| compound | symmetry | case | theory | remark | result |
|---|---|---|---|---|---|
| ordered TiSi0.5Ge0.5 | Cmmm | - | r2SCAN+rVV10 | doubtful | average Fermi velocity 3.299 10⁵ m/s |
| Cu3Au-type Pt3V | - | uniaxial strain ε = +1% along [111] | r2SCAN | doubtful | average Fermi velocity 2.934 10⁵ m/s |
| AlAuNi2 | P4/mmm | at the lattice parameters of Ni2AuGa | PBEsol | - | average Fermi velocity 2.704 10⁵ m/s; maximum spin magnetic moment on a single atom 0.000 μ_B |
| NbHfC2 | R-3m | (11-20) biaxial strain, ε = +1% | rSCAN | - | average Fermi velocity 6.430 10⁵ m/s |
| WZrGe2 | P-6m2 | on the lattice of WTiGe2 | HSE06 | - | average Fermi velocity 5.281 10⁵ m/s |
| CoPtO2 | R-3m | (10-10) biaxial strain, ε∥ = +3%, ε⊥ = 0 | r2SCAN | - | average Fermi velocity 6.231 10⁵ m/s; strain energy Es 37.09 meV per atom; mean biaxial stress (tension positive) 17.87 GPa |
| NiRuSc2 | P4/mmm | at 10 GPa | PBEsol | doubtful | average Fermi velocity 3.996 10⁵ m/s |
| Ru3W | P4/mmm | - | r2SCAN | doubtful | average Fermi velocity 4.740 10⁵ m/s |